Comparing methods with experiment: density

C15 UAl2. Experiment gives 8.14 g/cm³ (face-centered cubic), 8.26 g/cm³, 8.1 g/cm³ (293 K) and 8.3 g/cm³ (cubic, theoretical density). Calculations give 8.789 g/cm³ with DFT (PBEsol) and 8.2 g/cm³ with r2SCAN meta-GGA.

alpha-TiCl3 (R-3). In the lab it is 2.71 g/cm³ (α, X-ray diffraction). Calculations give 2.872 g/cm³ with rev-vdW-DF2, 2.73 g/cm³ with r²SCAN+rVV10 and 2.866 g/cm³ with PBE+D3(BJ).

nevskite (BiSe) (P-3m1). Experiment gives 8.31 g/cm³ (nevskite, from X-ray cell). Calculations give 8.238 g/cm³ with PBE+D3(BJ), 7.88 g/cm³ with r²SCAN+D4, 7.96 g/cm³ with rev-vdW-DF2, 7.65 g/cm³ with r2SCAN meta-GGA, 7.977 g/cm³ with r²SCAN+D3(BJ), 8.5 g/cm³ with DFT-LDA, 7.96 g/cm³ with r²SCAN+rVV10 and 7.45 g/cm³ with DFT (PBE).

pyrochlore Lu2Ti2O7. In the lab it is 7290 kg/m³, or 7.29 g/cm³. Calculations give 7.39 g/cm³ with r²SCAN+U, 7.49 g/cm³ with DFT (PBEsol), 7.42 g/cm³ with HSE06 hybrid DFT, 7.45 g/cm³ with r²SCANh, 7.59 g/cm³ with HSEsol, 7.44 g/cm³ with r²SCAN+rVV10 and 7.41 g/cm³ with r2SCAN meta-GGA.

YAl (Cmcm). Experiment gives 3.921 g/cm³ (X-ray density). Calculations give 3.76 g/cm³ with r2SCAN meta-GGA, 3.88 g/cm³ with DFT (PBE), 3.91 g/cm³ with r²SCAN+rVV10, 4.037 g/cm³ with DFT (PBEsol) and 3.96 g/cm³ with revTPSS.

pyrite-type RhSe2. Measurements give 8.03 g/cm³ (pyrite, powder, experimental density). Calculations give 7.921 g/cm³ with PBE+D3(BJ), 7.92 g/cm³ with r²SCAN+rVV10, 7.7 g/cm³ with DFT (PBE), 7.95 g/cm³ with r²SCAN+D3, 8.058 g/cm³ with DFT (PBEsol) and 7.83 g/cm³ with r2SCAN meta-GGA.

Nb3B4 (Immm). Experiment gives 7.3 g/cm³, 7.333 g/cm³ (D7b, orthorhombic, calculated from the unit cell) and 7.28 g/cm³ (orthorhombic, theoretical density from lattice). Calculations give 7.33 g/cm³ with r²SCAN+rVV10, 7.303 g/cm³ with r2SCAN meta-GGA, 7.27 g/cm³ with DFT (PBE) and 7.42 g/cm³ with DFT (PBEsol).

AmO2 (Fm-3m). Measurements give 11.68 g/cm³ (cubic, 298 K). Calculations give 11.7 g/cm³ with r2SCAN meta-GGA and 12.08 g/cm³ with DFT (PBEsol).